DFT results

Calculations on Re on Al's site in NiAl [Pm-3m] with r2SCAN meta-GGA yield a net Bader charge of rhenium of -0.64 e, a local magnetic moment on Re of 0.87 Bohr magnetons, a relaxation volume ΔV_rel of 3.7 Å^3, a closest Re-Ni contact of 2.51 angstrom and a closest Re-Al contact of 2.85 angstrom.